DFT results

* ordered Sn₀.₂₅Ge₀.₃₇₅Si₀.₃₇₅ in Pm, monoclinic, neutral Ge vacancy (V_{Ge}) (next to 2 Ge and 2 Si), calculated in a cell of 32 atoms: r²SCAN theoretical energy separation between the highest filled and lowest empty states 0.000 eV